Computed values

| formula | system | theory | remark | result |
|---|---|---|---|---|
| amorphous phase of GeSe2 | one NH3 molecule, at the transition state in the bottleneck of one simulation cell, centered 2 Å from the nearest atom of the unperturbed glass, shortest contact H···Se 2.40 Å | r2SCAN+rVV10 | a learned potential made the glass; a lower path may be missing; the top is approximate, as no saddle converged | harmonic wavenumber of the guest with the glass held still (7th highest mode) 520 cm-1; harmonic wavenumber of the guest with the glass held still (8th highest mode) 480 cm-1; harmonic wavenumber of the guest with the glass held still (9th highest mode) 260 cm-1; harmonic wavenumber of the guest with the glass held still (10th highest mode) 250 cm-1; harmonic wavenumber of the guest with the glass held still (11th highest mode) 170 cm-1 |
| amorphous phase of TiSi2O6 | one triplet O2 molecule, at one cell's bottleneck, in a ring of 3 Ti, 4 Si and 7 O atoms, centred 1.98 Å from the nearest atom of the undisturbed glass, closest contact O to O 2.39 Å, at the transition state | r2SCAN+rVV10 | a learned potential made the glass; the search can miss sites where the gas takes an electron or reacts | harmonic wavenumber of the guest with the glass held still (highest mode) 1620 cm-1; harmonic wavenumber of the guest with the glass held still (2nd highest mode) 280 cm-1; harmonic wavenumber of the guest with the glass held still (3rd highest mode) 220 cm-1; harmonic wavenumber of the guest with the glass held still (4th highest mode) 140 cm-1; harmonic wavenumber of the guest with the glass held still (5th highest mode) 100 cm-1 |